Compound & Symmetry & Functional & Ideal switching field [MV/cm] \\
\hline
sodium dititanate & C2/m & a symmetry test for polarity (on r²SCAN's structure) & 0.0 \\
KHTeO₃ & P2₁ & a switching path (energies and Berry phases in r²SCAN+rVV10) & 8.7 \\
Pb2TiO4 & Imm2 & a switching path (energies and Berry phases in r²SCAN+rVV10) & 5.9 \\
cesium neodymium niobium oxide CsNdNb₂O₇ & P4/mmm & a symmetry test for polarity (on r²SCAN's structure) & 0.0 \\